DFT results

According to DFT (r2SCAN), MnAlIn in Imma (remark: not the ground state) has an electronic DOS in a window of about ±0.4 eV centered on the Fermi energy of 0.500 states/eV per atom, a spin polarization around the Fermi energy of -19.77 %, a largest normal-mode wavenumber at the simulation cell's Brillouin-zone center of 301.0 cm^-1, a highest spin moment of any atom of 3.315 μ_B and a mixing energy relative to MnAl₂ and MnIn₂ in the P4/mmm structure of 83.97 meV/atom.

According to DFT (PBEsol), Nb5V2 in R-3m has an e-ph resistivity at 300 K (I ∥ ab) of 35.26 micro-ohm cm, an e-ph resistivity at 300 K (I ∥ c) of 33.59 micro-ohm cm, an electron-phonon coupling parameter of 1.270 and an electron mean free path λ (300 K) of 1.911 nm.